## Cs₂F₅Mn [#123]
r²SCAN+U results
isochoric specific heat capacity (298 K): 0.426 J g⁻¹ K⁻¹

## O₃SeY₃ [#148]
DFT (r2SCAN) results
isochoric specific heat capacity (298 K): 0.377 J g⁻¹ K⁻¹

## tetragonal LaOCl [P4/nmm]
DFT (r2SCAN) results
isochoric specific heat capacity (298 K): 0.350 J g⁻¹ K⁻¹

## Ca₅CoO₆ [#12]
r²SCAN+U results
isochoric specific heat capacity (298 K): 0.706 J g⁻¹ K⁻¹

## O₆RbTaW [#46]
DFT (r2SCAN) results
isochoric specific heat capacity (298 K): 0.315 J g⁻¹ K⁻¹

## ordered In₀.₅Ga₀.₅F₃ [#148]
DFT (r2SCAN) results
isochoric specific heat capacity (298 K): 0.554 J g⁻¹ K⁻¹

## BaLa₂O₅Zn [#140]
DFT (r2SCAN) results
isochoric specific heat capacity (298 K): 0.348 J g⁻¹ K⁻¹

## InIr₂Nb₂Sb [#122]
DFT (r2SCAN) results
isochoric specific heat capacity (298 K): 0.175 J g⁻¹ K⁻¹

## C₄H₈CuF₂N₂O₂ [#14]
r²SCAN+rVV10 results
isochoric specific heat capacity (298 K): 0.964 J g⁻¹ K⁻¹

## LaO₁₂Y₇ [#15]
DFT (r2SCAN) results
isochoric specific heat capacity (298 K): 0.427 J g⁻¹ K⁻¹

## AgBiK₂ [#63]
r²SCAN+rVV10 results
isochoric specific heat capacity (298 K): 0.248 J g⁻¹ K⁻¹

## CdCo₂F₆ [#162]
r²SCAN+U results
isochoric specific heat capacity (298 K): 0.565 J g⁻¹ K⁻¹

## Sb₂SiZn [#122]
r²SCAN+rVV10 results
isochoric specific heat capacity (298 K): 0.274 J g⁻¹ K⁻¹

## Sr2BiAlSe5 [Cmc21]
r²SCAN+rVV10 results
isochoric specific heat capacity (298 K): 0.266 J g⁻¹ K⁻¹

## alpha-NiMoO4 [C2/m]
r²SCAN+U results
isochoric specific heat capacity (298 K): 0.507 J g⁻¹ K⁻¹

## β-O₅PV
DFT (r2SCAN) results
isochoric specific heat capacity (298 K): 0.689 J g⁻¹ K⁻¹

## BaVF7 [P21/m]
DFT (r2SCAN) results
isochoric specific heat capacity (298 K): 0.570 J g⁻¹ K⁻¹

## HgSO4 [Pmn21]
DFT (r2SCAN) results
isochoric specific heat capacity (298 K): 0.343 J g⁻¹ K⁻¹

## O₆SbTiY [#163]
DFT (r2SCAN) results
isochoric specific heat capacity (298 K): 0.471 J g⁻¹ K⁻¹

## Eu(OH)Br [C2/m]
DFT (r2SCAN) results
isochoric specific heat capacity (298 K): 0.318 J g⁻¹ K⁻¹

## O₆ScV₂Zr [#1]
r²SCAN+U results
isochoric specific heat capacity (298 K): 0.571 J g⁻¹ K⁻¹

## CuGaGeTe₄ [#82]
r²SCAN+rVV10 results
isochoric specific heat capacity (298 K): 0.234 J g⁻¹ K⁻¹

## NaCl·2H₂O [#14]
r²SCAN+rVV10 results
isochoric specific heat capacity (298 K): 1.30 J g⁻¹ K⁻¹

## B₂Ba₂ClGdO₆ [#11]
DFT (r2SCAN) results
isochoric specific heat capacity (298 K): 0.370 J g⁻¹ K⁻¹